{"formula": "dried amorphous SiO2, with strained, exposed Si and 1.4 free OH per nm²", "case": "surface Si atom (bonded to 3 O, and to O of the adsorbate; 1.2 Å below the adsorbate-free surface's top heavy atom) beside reacted iPrOH (split into C3H7O (on Si) and H (on O)), coverage 0.69 per nm²", "xc": "r2SCAN on r2SCAN+rVV10 geometries", "remark": "one small patch, and a learned potential made the glass; the surface is metastable, as it has a lower form; other products may be lower", "ground-state QTAIM charge of Si [e]": 3.21, "net Bader charge of the core-ionized silicon atom, core-hole charge included [e]": 3.43}
{"formula": "clean (100) surface of silicon with p(2×2) ordering of buckled dimers", "case": "surface Si atom (bonded to 3 Si, and to Cl of the adsorbate; 0.4 Å below the adsorbate-free surface's top heavy atom) beside intact adsorbed Si2Cl6, surface coverage 0.85 nm⁻²", "xc": "r2SCAN on r2SCAN+rVV10 geometries", "remark": "at best metastable, as a reacted form is lower", "ground-state QTAIM charge of Si [e]": 0.14, "net Bader charge of the core-ionized silicon atom, core-hole charge included [e]": -0.72}